## monoclinic HKO6SiU [P21]
r2SCAN shifted to the HSE06 gap results
n_∞: 1.71
optical permittivity ε_opt: 2.91
n(589 nm): 1.74
Δn(λ → ∞): 0.086
birefringence Δn at 589 nm: 0.072
Abbe number: 31

## orthorhombic MnSbSn2Te5 [Cmc21]
r2SCAN+rVV10 shifted to the HSE06 gap results
n_∞: 5.35
optical permittivity ε_opt: 28.7
n(589 nm): 4.02
Δn(λ → ∞): 0.800
birefringence Δn at 589 nm: 0.696
threshold energy for direct absorption of 1 per micrometer: 0.46 eV

## YTiF7 [P21/c]
r2SCAN shifted to the HSE06 gap results
n_∞: 1.55
optical permittivity ε_opt: 2.41
n(589 nm): 1.57
Δn(λ → ∞): 0.015
birefringence Δn at 589 nm: 0.016
Abbe number: 53

## monoclinic Cs2I4InNa [P2/m]
r2SCAN+rVV10 shifted to the HSE06 gap results
n_∞: 1.93
optical permittivity ε_opt: 3.71
n(589 nm): 2.01
Δn(λ → ∞): 0.028
birefringence Δn at 589 nm: 0.032
Abbe number: 15

## monoclinic Ga2S2Te [Cc]
r2SCAN shifted to the HSE06 gap results
n_∞: 2.69
optical permittivity ε_opt: 7.25
n(589 nm): 2.93
Δn(λ → ∞): 0.152
birefringence Δn at 589 nm: 0.222
threshold energy for direct absorption of 1 per micrometer: 1.47 eV

## triclinic C15H14Cl2N2O2 [P-1]
r2SCAN+rVV10 shifted to the HSE06 gap results
n_∞: 1.76
optical permittivity ε_opt: 3.10
n(589 nm): 1.81
Δn(λ → ∞): 0.391
birefringence Δn at 589 nm: 0.444
Abbe number: 22

## orthorhombic Br3CaCs2I [Immm]
r2SCAN+rVV10 shifted to the HSE06 gap results
n_∞: 1.70
optical permittivity ε_opt: 2.89
n(589 nm): 1.73
Δn(λ → ∞): 0.013
birefringence Δn at 589 nm: 0.016
Abbe number: 32

## monoclinic As3GaO9 [Cc]
r2SCAN shifted to the HSE06 gap results
n_∞: 1.75
optical permittivity ε_opt: 3.06
n(589 nm): 1.77
Δn(λ → ∞): 0.033
birefringence Δn at 589 nm: 0.034
Abbe number: 42

## Ba2CrF6 [Cmce]
r2SCAN+U shifted to the HSE06 gap results
n_∞: 1.58
optical permittivity ε_opt: 2.49
n(589 nm): 1.59
Δn(λ → ∞): 0.020
birefringence Δn at 589 nm: 0.030
Abbe number: 49

## orthorhombic Cl5CuK2Mg [Cmc21]
r2SCAN+rVV10 shifted to the HSE06 gap results
n_∞: 1.68
optical permittivity ε_opt: 2.84
n(589 nm): 1.71
Δn(λ → ∞): 0.023
birefringence Δn at 589 nm: 0.026
Abbe number: 45

## trigonal F6FrHgNa [P312]
r2SCAN shifted to the HSE06 gap results
n_∞: 1.66
optical permittivity ε_opt: 2.77
n(589 nm): 1.77
Δn(λ → ∞): 0.000
birefringence Δn at 589 nm: 0.013
threshold energy for direct absorption of 1 per micrometer: 2.57 eV

## monoclinic MoO8P2 [P21/c]
r2SCAN shifted to the HSE06 gap results
n_∞: 1.84
optical permittivity ε_opt: 3.37
n(589 nm): 1.92
Δn(λ → ∞): 0.117
birefringence Δn at 589 nm: 0.169
Abbe number: 12

## LuBiO4 [P2/c]
r2SCAN shifted to the HSE06 gap results
n_∞: 2.35
optical permittivity ε_opt: 5.54
n(589 nm): 2.68
Δn(λ → ∞): 0.166
birefringence Δn at 589 nm: 0.229
threshold energy for direct absorption of 1 per micrometer: 2.09 eV

## K3CuTe2 [R-3c]
r2SCAN+rVV10 shifted to the HSE06 gap results
n_∞: 1.97
optical permittivity ε_opt: 3.90
n(589 nm): 2.09
Δn(λ → ∞): 0.251
birefringence Δn at 589 nm: 0.316
Abbe number: 11

## VP4O12 [C2/c]
r2SCAN+U shifted to the HSE06 gap results
n_∞: 1.77
optical permittivity ε_opt: 3.15
n(589 nm): 1.84
Δn(λ → ∞): 0.195
birefringence Δn at 589 nm: 0.276
Abbe number: 12

## trigonal AlCr2KO8 [P-3m1]
r2SCAN shifted to the HSE06 gap results
n_∞: 1.99
optical permittivity ε_opt: 3.97
n(589 nm): 2.09
Δn(λ → ∞): 0.021
birefringence Δn at 589 nm: 0.014
Abbe number: 14

## BaTa2O3(PO4)2 [R-3m]
r2SCAN shifted to the HSE06 gap results
n_∞: 1.81
optical permittivity ε_opt: 3.27
n(589 nm): 1.84
Δn(λ → ∞): 0.010
birefringence Δn at 589 nm: 0.019
Abbe number: 31

## orthorhombic In2S3 (indium sulfide) [Fddd]
r2SCAN shifted to the HSE06 gap results
n_∞: 2.64
optical permittivity ε_opt: 6.99
n(589 nm): 2.97
Δn(λ → ∞): 0.024
birefringence Δn at 589 nm: 0.125
threshold energy for direct absorption of 1 per micrometer: 2.10 eV
expt.: In2S3 (β, I41/amd): electronic permittivity = 6.5 (300 K, n-type); In2S3 (γ, P-3m1): refractive index = 2.84 (300 K, Sb-doped)

## monoclinic AsO4Zr [Cm]
r2SCAN shifted to the HSE06 gap results
n_∞: 1.88
optical permittivity ε_opt: 3.52
n(589 nm): 1.91
Δn(λ → ∞): 0.145
birefringence Δn at 589 nm: 0.159
Abbe number: 35

## monoclinic C8H8OS [P21/c]
r2SCAN+rVV10 shifted to the HSE06 gap results
n_∞: 2.01
optical permittivity ε_opt: 4.05
n(589 nm): 2.23
Δn(λ → ∞): 0.511
birefringence Δn at 589 nm: 0.714
Abbe number: 3.6

## Na2Se3 [Pnma]
r2SCAN shifted to the HSE06 gap results
n_∞: 2.56
optical permittivity ε_opt: 6.58
n(589 nm): 2.98
Δn(λ → ∞): 1.116
birefringence Δn at 589 nm: 1.739
threshold energy for direct absorption of 1 per micrometer: 2.53 eV

## tetragonal BaNa2O7Ta2 [I4/mmm]
r2SCAN shifted to the HSE06 gap results
n_∞: 1.96
optical permittivity ε_opt: 3.86
n(589 nm): 2.01
Δn(λ → ∞): 0.041
birefringence Δn at 589 nm: 0.041
Abbe number: 31

## monoclinic double perovskite NbO6Sr2Yb
r2SCAN shifted to the HSE06 gap results
n_∞: 1.87
optical permittivity ε_opt: 3.51
n(589 nm): 1.89
Δn(λ → ∞): 0.006
birefringence Δn at 589 nm: 0.006
Abbe number: 59

## tetragonal La2SrTe4 [I-42d]
r2SCAN+rVV10 shifted to the HSE06 gap results
n_∞: 3.01
optical permittivity ε_opt: 9.06
n(589 nm): 3.66
Δn(λ → ∞): 0.002
birefringence Δn at 589 nm: 0.010
threshold energy for direct absorption of 1 per micrometer: 2.13 eV

## monoclinic Br6CrSr2 [P21/c]
r2SCAN+U+rVV10 shifted to the HSE06 gap results
n_∞: 1.85
optical permittivity ε_opt: 3.42
n(589 nm): 1.89
Δn(λ → ∞): 0.024
birefringence Δn at 589 nm: 0.029
Abbe number: 31

## monoclinic Cd3KNaO4 [Cm]
r2SCAN shifted to the HSE06 gap results
n_∞: 2.02
optical permittivity ε_opt: 4.06
n(589 nm): 2.31
Δn(λ → ∞): 0.119
birefringence Δn at 589 nm: 0.155
threshold energy for direct absorption of 1 per micrometer: 1.76 eV

## trigonal BiCsGeI6 [P312]
r2SCAN+rVV10 shifted to the HSE06 gap results
n_∞: 2.26
optical permittivity ε_opt: 5.13
n(589 nm): 2.46
Δn(λ → ∞): 0.056
birefringence Δn at 589 nm: 0.097
Abbe number: 8.0

## triclinic O6OsSr2Tl [P1]
r2SCAN shifted to the HSE06 gap results
n_∞: 3.01
optical permittivity ε_opt: 9.05
n(589 nm): 2.95
Δn(λ → ∞): 0.412
birefringence Δn at 589 nm: 0.497
threshold energy for direct absorption of 1 per micrometer: 1.04 eV

## monoclinic Ag2O6SnTe [C2/m]
r2SCAN shifted to the HSE06 gap results
n_∞: 2.28
optical permittivity ε_opt: 5.18
n(589 nm): 2.58
Δn(λ → ∞): 0.121
birefringence Δn at 589 nm: 0.274
threshold energy for direct absorption of 1 per micrometer: 1.81 eV

## triclinic C14H11N5 [P-1]
r2SCAN+rVV10 shifted to the HSE06 gap results
n_∞: 1.87
optical permittivity ε_opt: 3.49
n(589 nm): 1.95
Δn(λ → ∞): 0.458
birefringence Δn at 589 nm: 0.556
Abbe number: 14

## Bi3ScMo2O12 [C2/c]
r2SCAN shifted to the HSE06 gap results
n_∞: 2.27
optical permittivity ε_opt: 5.14
n(589 nm): 2.35
Δn(λ → ∞): 0.063
birefringence Δn at 589 nm: 0.078
Abbe number: 20

## MgTiI4 [P2/m]
r2SCAN+U+rVV10 shifted to the HSE06 gap results
n_∞: 2.09
optical permittivity ε_opt: 4.39
n(589 nm): 2.17
Δn(λ → ∞): 0.062
birefringence Δn at 589 nm: 0.080
threshold energy for direct absorption of 1 per micrometer: 2.73 eV